DFT results

We ran harmonic transition-state theory on optB88-vdW//rev-vdW-DF2 on the reaction Ru(dmbd)(CO)3* → Ru(dmbd)(CO)2* + CO* on Ru(0001) precovered with 0.6 dmbd per nm² (1.59 nm² cell, dmbd: 2,3-dimethylbutadiene) (remark: the same calculation in rev-vdW-DF2 missed its lab check on clean surfaces' barriers; a ligand is bound by another atom than usual; may be too fast, as any rise to the separated fragments isn't counted) and found that its log10 of the forward rate constant in s⁻¹ (200 °C) is 9.0, its log10 of the forward rate constant in s⁻¹ (300 °C) is 9.6 and its log10 of the forward rate constant in s⁻¹ (400 °C) is 10.0.
When the surface reaction CH3C(O)CH2O(ads) + O(ads) → CH2C(O)CH2O(ads) + OH(ads) on Cu(111) is calculated with harmonic transition-state theory on r2SCAN+rVV10//rev-vdW-DF2 (remark: the same calculation in rev-vdW-DF2 missed its lab check on barriers), the log10 of the forward rate constant in s⁻¹ (200 °C, per site at unit coverages) is 9.0, the log10 of the forward rate constant in s⁻¹ (300 °C, per site at unit coverages) is 9.5, the log10 of the forward rate constant in s⁻¹ (400 °C, per site at unit coverages) is 9.8 and the log10 of the backward rate constant in s⁻¹ (300 °C, per site at unit coverages) is 7.8.
When the dissociation of adsorbed H2O into adsorbed OH and H on Mo(321) is calculated with harmonic transition-state theory on r2SCAN+rVV10//rev-vdW-DF2 (remark: the same calculation in rev-vdW-DF2 missed its lab check on barriers), the log10 of the forward rate constant in s⁻¹ (200 °C) is 10.0, the log10 of the forward rate constant in s⁻¹ (300 °C) is 10.4, the log10 of the forward rate constant in s⁻¹ (400 °C) is 10.7, the log10 of the backward rate constant in s⁻¹ (300 °C, per site at unit coverages) is -6.4 and the log10 of the reaction probability per collision from the gas (300 °C) is 0.0.
We ran harmonic transition-state theory on optB88-vdW//rev-vdW-DF2 on the reaction Rh(acac)(CO)* → Rh(acac)* + CO* on Rh(111) (acac: acetylacetonate) (remark: the same calculation in rev-vdW-DF2 missed its lab check on barriers) and found that its log10 of the forward rate constant in s⁻¹ (200 °C) is 7.9, its log10 of the forward rate constant in s⁻¹ (300 °C) is 8.9, its log10 of the forward rate constant in s⁻¹ (400 °C) is 9.5 and its log10 of the backward rate constant in s⁻¹ (300 °C, per site at unit coverages) is 12.4.
We ran harmonic transition-state theory on RPBE//rev-vdW-DF2 on the reaction NH3* → NH2* + H* on Al-terminated θ-CuAl2(001) and found that its log10 of the forward rate constant in s⁻¹ (200 °C) is 4.3, its log10 of the forward rate constant in s⁻¹ (300 °C) is 5.8, its log10 of the forward rate constant in s⁻¹ (400 °C) is 6.8, its log10 of the backward rate constant in s⁻¹ (300 °C, per site at unit coverages) is 2.7 and its log10 of the reaction probability per collision from the gas (300 °C) is -5.3.
We ran harmonic transition-state theory on optB88-vdW//rev-vdW-DF2 on the reaction SiCl2I2* → SiCl2I* + I* on Si-terminated C54-TiSi2(111) (remark: the same calculation in rev-vdW-DF2 missed its lab check on barriers) and found that its log10 of the forward rate constant in s⁻¹ (200 °C) is 10.3, its log10 of the forward rate constant in s⁻¹ (300 °C) is 10.7, its log10 of the forward rate constant in s⁻¹ (400 °C) is 11.0, its log10 of the backward rate constant in s⁻¹ (300 °C, per site at unit coverages) is 0.6 and its log10 of the reaction probability per collision from the gas (300 °C) is -0.9.
We ran harmonic transition-state theory on RPBE//rev-vdW-DF2 on the reaction CO* → C* + O* on Sc/Si-terminated ScSi(010) (axes c < a < b) (remark: the program warned about an electronic state) and found that its log10 of the forward rate constant in s⁻¹ (200 °C) is 4.7, its log10 of the forward rate constant in s⁻¹ (300 °C) is 6.0, its log10 of the forward rate constant in s⁻¹ (400 °C) is 7.0, its log10 of the backward rate constant in s⁻¹ (300 °C, per site at unit coverages) is 4.6 and its log10 of the reaction probability per collision from the gas (300 °C) is -0.5.
We ran harmonic transition-state theory on rev-vdW-DF2 on TiHCl3* + H* → TiCl3* + H2* on Al-terminated Al3Ti(110) (remark: this method missed its lab check on barriers; the saddle is only one stage's, and another may be higher; DFT didn't follow the whole path) and found that its log10 of the forward rate constant in s⁻¹ (200 °C, per site at unit coverages) is 3.9, its log10 of the forward rate constant in s⁻¹ (300 °C, per site at unit coverages) is 5.6, its log10 of the forward rate constant in s⁻¹ (400 °C, per site at unit coverages) is 6.8 and its log10 of the backward rate constant in s⁻¹ (300 °C, per site at unit coverages) is 6.9.
When the elementary step MoBr4* + SiCl3* → MoBr3* + SiBrCl3* on Si-terminated tetragonal MoSi2(112) is calculated with harmonic transition-state theory on rev-vdW-DF2 (remark: this method missed its lab check on barriers; close to its periodic image, so may depend on the cell's size; further bonds break past the saddle), the log10 of the forward rate constant in s⁻¹ (200 °C, per site at unit coverages) is -2.8, the log10 of the forward rate constant in s⁻¹ (300 °C, per site at unit coverages) is -0.1, the log10 of the forward rate constant in s⁻¹ (400 °C, per site at unit coverages) is 1.7 and the log10 of the backward rate constant in s⁻¹ (300 °C, per site at unit coverages) is -4.3.
When the reaction Al(CH3CH(CH2)CH3)3F* → Al(CH3CH(CH2)CH3)2F* + CH3CH(CH2)CH3* on Al-terminated γ-TiAl(110) is calculated with harmonic transition-state theory on rev-vdW-DF2 (remark: this method missed its lab check on barriers), the log10 of the forward rate constant in s⁻¹ (200 °C) is 5.5, the log10 of the forward rate constant in s⁻¹ (300 °C) is 6.9, the log10 of the forward rate constant in s⁻¹ (400 °C) is 7.9 and the log10 of the backward rate constant in s⁻¹ (300 °C, per site at unit coverages) is 5.3.
We ran harmonic transition-state theory on optB88-vdW//rev-vdW-DF2 on the reaction Al(N(CH3)2)2(CH3)* → Al(N(CH3)2)2* + CH3* on Al-terminated Al3Ta(110) (remark: the same calculation in rev-vdW-DF2 missed its lab check on barriers) and found that its log10 of the forward rate constant in s⁻¹ (200 °C) is 1.3, its log10 of the forward rate constant in s⁻¹ (300 °C) is 3.4, its log10 of the forward rate constant in s⁻¹ (400 °C) is 4.9, its log10 of the backward rate constant in s⁻¹ (300 °C, per site at unit coverages) is 7.3 and its log10 of the reaction probability per collision from the gas (300 °C) is 0.0.
When the elementary step Mo(NH2)(CO)2* → Mo(NH2)(CO)* + CO* on the Mo/N termination of β-Mo2N(001) is calculated with harmonic transition-state theory on optB88-vdW//rev-vdW-DF2 (remark: the same calculation in rev-vdW-DF2 missed its lab check on barriers; the surface itself rearranges), the log10 of the forward rate constant in s⁻¹ (200 °C) is 1.9, the log10 of the forward rate constant in s⁻¹ (300 °C) is 3.7 and the log10 of the forward rate constant in s⁻¹ (400 °C) is 5.0.
When the reaction Ti(CH3)Cl* → Ti(CH3)* + Cl* on N/Ti-terminated TiN(100) is calculated with harmonic transition-state theory on optB88-vdW//rev-vdW-DF2 (remark: the same calculation in rev-vdW-DF2 missed its lab check on barriers), the log10 of the forward rate constant in s⁻¹ (200 °C) is -3.5, the log10 of the forward rate constant in s⁻¹ (300 °C) is -0.7, the log10 of the forward rate constant in s⁻¹ (400 °C) is 1.3 and the log10 of the backward rate constant in s⁻¹ (300 °C, per site at unit coverages) is 12.3.
When the reaction SiHOC(CH3)(CHC(CH3)(O))* → SiOC(CH3)(CHC(CH3)(O))* + H* on Si-terminated CoSi2(111) is calculated with harmonic transition-state theory on optB88-vdW//rev-vdW-DF2 (remark: the same calculation in rev-vdW-DF2 missed its lab check on barriers), the log10 of the forward rate constant in s⁻¹ (200 °C) is 2.7, the log10 of the forward rate constant in s⁻¹ (300 °C) is 4.6, the log10 of the forward rate constant in s⁻¹ (400 °C) is 5.9 and the log10 of the backward rate constant in s⁻¹ (300 °C, per site at unit coverages) is 5.6.
When the reaction Pt(cyclo[C(CH2)CHCHCHCH])* → Pt* + cyclo[C(CH2)CHCHCHCH]* on Si-terminated PtSi(011) (axes b < a < c) is calculated with harmonic transition-state theory on r2SCAN+rVV10//rev-vdW-DF2 (remark: the same calculation in rev-vdW-DF2 missed its lab check on barriers; the saddle has no imaginary mode on a rigid slab), the log10 of the forward rate constant in s⁻¹ (200 °C) is 6.0, the log10 of the forward rate constant in s⁻¹ (300 °C) is 7.1, the log10 of the forward rate constant in s⁻¹ (400 °C) is 7.9 and the log10 of the backward rate constant in s⁻¹ (300 °C, per site at unit coverages) is 12.1.
When CH3CHCH* → CH3CCH* + H* on Al/Co-terminated CoAl(110) is calculated with harmonic transition-state theory on RPBE//rev-vdW-DF2, the log10 of the forward rate constant in s⁻¹ (200 °C) is 6.9, the log10 of the forward rate constant in s⁻¹ (300 °C) is 8.0, the log10 of the forward rate constant in s⁻¹ (400 °C) is 8.7 and the log10 of the backward rate constant in s⁻¹ (300 °C, per site at unit coverages) is 1.4.
When the reaction Ni(Cp)* → Ni(cyclo[CCHCHCHCH])* + H* on Ni/Si-terminated NiSi(010) (axes b < a < c) is calculated with harmonic transition-state theory on RPBE//rev-vdW-DF2, the log10 of the forward rate constant in s⁻¹ (200 °C) is 0.2, the log10 of the forward rate constant in s⁻¹ (300 °C) is 2.5, the log10 of the forward rate constant in s⁻¹ (400 °C) is 4.2 and the log10 of the backward rate constant in s⁻¹ (300 °C, per site at unit coverages) is 2.5.
When the surface reaction Ir(CH2CHCH2)(CO)3(ads) + O(ads) → Ir(CH2CHCH)(CO)3(ads) + OH(ads) on Ir(111) is calculated with harmonic transition-state theory on optB88-vdW//rev-vdW-DF2 (remark: the same calculation in rev-vdW-DF2 missed its lab check on barriers; a bond is so stretched that an adsorbate may be little more than its pieces; a ligand is bound by another atom than usual), the log10 of the forward rate constant in s⁻¹ (200 °C, per site at unit coverages) is -1.3, the log10 of the forward rate constant in s⁻¹ (300 °C, per site at unit coverages) is 1.1 and the log10 of the forward rate constant in s⁻¹ (400 °C, per site at unit coverages) is 2.8.
We ran harmonic transition-state theory on RPBE//rev-vdW-DF2 on the reaction CH3NH* → CH3* + NH* on Ni-terminated δ-Ni2Si(100) (axes b < a < c) and found that its log10 of the forward rate constant in s⁻¹ (200 °C) is -4.7, its log10 of the forward rate constant in s⁻¹ (300 °C) is -1.5, its log10 of the forward rate constant in s⁻¹ (400 °C) is 0.7 and its log10 of the backward rate constant in s⁻¹ (300 °C, per site at unit coverages) is 1.2.
When the step Rh(c-CCHCHCHCH)(CO)2(ad) → Rh(CO)2(ad) + c-CCHCHCHCH(ad) at the Al/Rh-terminated (110) face of RhAl is calculated with harmonic transition-state theory on rev-vdW-DF2 (remark: this method missed its lab check on barriers; the barrier may be too low, as DFT didn't follow the whole path), the log10 of the forward rate constant in s⁻¹ (200 °C) is 0.6, the log10 of the forward rate constant in s⁻¹ (300 °C) is 2.9, the log10 of the forward rate constant in s⁻¹ (400 °C) is 4.6 and the log10 of the backward rate constant in s⁻¹ (300 °C, per site at unit coverages) is 3.8.
We ran harmonic transition-state theory on r2SCAN+rVV10//rev-vdW-DF2 on dissociation of adsorbed SiBr2I into SiBrI* and Br* on Si-terminated Mo3Si(110) (remark: the same calculation in rev-vdW-DF2 missed its lab check on barriers) and found that its log10 of the forward rate constant in s⁻¹ (200 °C) is 9.7, its log10 of the forward rate constant in s⁻¹ (300 °C) is 10.2, its log10 of the forward rate constant in s⁻¹ (400 °C) is 10.6 and its log10 of the backward rate constant in s⁻¹ (300 °C, per site at unit coverages) is 10.4.
We ran harmonic transition-state theory on optB88-vdW//rev-vdW-DF2 on the decomposition of adsorbed cyclo[CH2CH2CH2CH2CH2CH2CHCH] to adsorbed cyclo[CH2CH2CH2CHCH2CH2CHCH] and adsorbed H on Si-terminated IrSi(011) (cell axes b < a < c) (remark: the same calculation in rev-vdW-DF2 missed its lab check on barriers) and found that its log10 of the forward rate constant in s⁻¹ (200 °C) is -5.4, its log10 of the forward rate constant in s⁻¹ (300 °C) is -2.3, its log10 of the forward rate constant in s⁻¹ (400 °C) is 0.0, its log10 of the backward rate constant in s⁻¹ (300 °C, per site at unit coverages) is -4.1 and its log10 of the reaction probability per collision from the gas (300 °C) is -8.8.
We ran harmonic transition-state theory on rev-vdW-DF2 on the reaction NH* + O* → OH* + N* on Al-terminated RuAl(100) (remark: this method missed its lab check on barriers; a lower minimum lies just before the saddle) and found that its log10 of the forward rate constant in s⁻¹ (200 °C, per site at unit coverages) is 6.4, its log10 of the forward rate constant in s⁻¹ (300 °C, per site at unit coverages) is 7.5 and its log10 of the forward rate constant in s⁻¹ (400 °C, per site at unit coverages) is 8.2.
We ran harmonic transition-state theory on optB88-vdW//rev-vdW-DF2 on dissociation of adsorbed SiClI2 into SiI2* and Cl* on Si-terminated NbSi2(10-12) (remark: the same calculation in rev-vdW-DF2 missed its lab check on barriers) and found that its log10 of the forward rate constant in s⁻¹ (200 °C) is 8.9, its log10 of the forward rate constant in s⁻¹ (300 °C) is 9.5 and its log10 of the forward rate constant in s⁻¹ (400 °C) is 10.0.